DFT results

We ran r²SCAN on ordered Zr0.5Ti0.5Ge (R-3m, #166) and found that its electronic density of states near the Fermi level (within about 0.2 eV) is 0.224 states/eV per atom and its mean Fermi velocity ⟨v_F⟩ is 4.331 10⁵ m/s.